DFT-PBE run on Pb3Hf3N8 (space group Imm2), on the lattice of Zr3Hf3N8 finished: mean nearest-neighbour (NN) spacing = 2.121 Å, d_avg (Pb site to first-shell neighbours) = 2.231 Å
DFT (LDA) run on wurtzite InAs (space group P63mc), +0.75% shear strain between [1-100] and [11-20] finished: mean nearest-neighbour (NN) spacing = 2.610 Å, minimum first-shell distance around As = 2.610 Å, maximum first-shell bond length around arsenic = 2.619 Å
DFT-PBEsol run on Ti₄N₄SO (space group Cm), sheared by +1.12% between the [001] and [010] axes finished: mean nearest-neighbour (NN) spacing = 1.907 Å, minimum first-shell distance around Ti = 1.815 Å, maximum first-shell bond length around titanium = 1.916 Å
DFT-r2SCAN run on Ti2CrN3 (space group P-3m1), +6.75% shear strain between [1-100] and [0001] finished: mean nearest-neighbour (NN) spacing = 2.068 Å, minimum first-shell distance around Ti = 2.083 Å, maximum first-shell bond length around titanium = 2.231 Å
DFT-PBEsol run on Pb2Ta2O7 (space group Fd-3m), on the lattice of Cd2Ta2O7 finished: mean nearest-neighbour (NN) spacing = 2.037 Å, average distance from the Pb site to its 2 nearest neighbors = 2.247 Å
PBE+D3(BJ) run on VSSe (space group P3m1), cell parameters taken from SnSSe finished: mean nearest-neighbour (NN) spacing = 2.506 Å, average distance from the V site to its 6 nearest neighbors = 2.520 Å
DFT-PBE run on CuO (space group P42/mmc), -2.25% biaxial strain in the (001) plane, other dimensions held finished: mean nearest-neighbour (NN) spacing = 1.941 Å, minimum first-shell distance around Cu = 1.941 Å, maximum first-shell bond length around copper = 1.941 Å
DFT-PBE run on Li₂MgPb (space group Fm3̄m), cell parameters taken from Li₂CdPb finished: mean nearest-neighbour (NN) spacing = 2.969 Å, average distance from the Mg site to its 8 nearest neighbors = 2.969 Å